{"compound": "LaBiAl2O6", "space_group": "R3", "system": "neutral Bi-on-Al antisite (site 2 of 2), 40-atom cell, from the pure elements", "method": "DFT (PBEsol)", "energy of formation [eV]": 9.12}
{"compound": "AuAgCuIn3", "space_group": "C2/m", "system": "neutral Cu vacancy (V_Cu), 36-atom cell, from the pure elements", "method": "r2SCAN+rVV10", "energy of formation [eV]": 0.17}
{"compound": "TiPtSe3Te", "space_group": "P3m1", "system": "neutral H interstitial defect (H_i), 24-atom cell, from the pure elements", "method": "optB86b-vdW", "remark": "doubtful: it includes the strain energy of another functional's geometry", "energy of formation [eV]": 0.87}
{"compound": "Li2HfF6", "space_group": "P-31m", "system": "neutral H interstitial, 27-atom cell, from the pure elements", "method": "SevenNet-0+D3(BJ) (machine-learned potential)", "remark": "doubtful: the cell's symmetry or starting geometry may have kept it from a lower structure", "energy of formation [eV]": 2.40}
{"compound": "Ti5Ir6Zn", "space_group": "C2/m", "system": "neutral Zn-on-Ti antisite (Zn_Ti) (site 3 of 3), 24-atom cell, from the pure elements", "method": "optPBE-vdW", "remark": "doubtful: it includes the strain energy of another functional's geometry", "energy of formation [eV]": 0.36}
{"compound": "La2Pd4Ge3Si", "space_group": "P-4m2", "system": "neutral Pd vacancy (V_Pd) (site 1 of 3), 30-atom cell, from the pure elements", "method": "PET-OMAD-S (machine-learned potential)", "energy of formation [eV]": 1.66}
{"compound": "MgPtTe", "space_group": "F-43m", "system": "neutral Mg-on-Pt antisite (Mg_Pt), 24-atom cell, from the pure elements", "method": "DFT-LDA", "remark": "doubtful: it includes the strain energy of another functional's geometry", "energy of formation [eV]": 1.96}
{"compound": "FePtNi2", "space_group": "I4/mmm", "system": "neutral Ni-on-Fe antisite (Ni_Fe) (site 2 of 2), 48-atom cell, from the pure elements", "method": "r2SCAN meta-GGA", "energy of formation [eV]": 0.66}
{"compound": "Cs2LiRhCl6", "space_group": "P-3m1", "system": "neutral Li-on-Cl antisite (Li_Cl), 30-atom cell, from the pure elements", "method": "r2SCAN+D3(BJ)", "energy of formation [eV]": 1.75}
{"compound": "VIrO5", "space_group": "C2/c", "system": "neutral vanadium vacancy (Vac_V), 28-atom cell, from the pure elements", "method": "r2SCAN meta-GGA", "energy of formation [eV]": 11.01}
{"compound": "Ca2MgZn4Al3", "space_group": "P-4m2", "system": "neutral Ca-on-Al antisite (5-fold site), 30-atom cell, from the pure elements", "method": "r2SCAN meta-GGA", "energy of formation [eV]": 1.23}
{"compound": "HfPdZn2", "space_group": "F-43m", "system": "neutral Zn vacancy (next to 4 Pd and 4 Zn), 32-atom cell, from the pure elements", "method": "AM05", "remark": "doubtful: it includes the strain energy of another functional's geometry", "energy of formation [eV]": 2.93}
{"compound": "In6N2P3As", "space_group": "Cm", "system": "neutral P vacancy (site 1 of 2), 36-atom cell, from the pure elements", "method": "r2SCAN+D3(BJ)-ATM", "energy of formation [eV]": 1.91}
{"compound": "Al5As2Sb3", "space_group": "Cm", "system": "neutral Al vacancy (V_Al) (site 2 of 5), 70-atom cell, from the pure elements", "method": "HSE06 hybrid DFT", "remark": "doubtful: it includes the strain energy of another functional's geometry", "energy of formation [eV]": 4.34}
{"compound": "HfZr2Rh2NiAl3", "space_group": "Cm", "system": "neutral Hf-on-Rh antisite (Hf_Rh), 27-atom cell, from the pure elements", "method": "GAM", "remark": "doubtful: it includes the strain energy of another functional's geometry", "energy of formation [eV]": 3.40}
{"compound": "GaAlN2", "space_group": "P4/nmm", "system": "neutral Al-on-Ga antisite (Al_Ga), 32-atom cell, from the pure elements", "method": "SCAN+rVV10", "energy of formation [eV]": -2.70}